## InNb$_4$GeC$_2$ (P$\bar{6}$m2)
DFT (r2SCAN) results
CIE 1976 lightness: 75
color coordinate a*: 0.00
color parameter b*: -2
C*$_{ab}$: 2

## Pd$_2$BaGe$_2$ (I4/mmm)
DFT (r2SCAN) results
CIE 1976 lightness: 82
color coordinate a*: -4
color parameter b*: 19
C*$_{ab}$: 19

## Sn$_5$Pr$_3$ (Cmcm)
DFT (r2SCAN) results
CIE 1976 lightness: 79
color coordinate a*: 0.00
color parameter b*: 0.00
C*$_{ab}$: 0.00

## Ni$_4$Ti$_2$ScGe$_4$ (Immm)
DFT (r2SCAN) results
CIE 1976 lightness: 79
color coordinate a*: -2
color parameter b*: 4
C*$_{ab}$: 4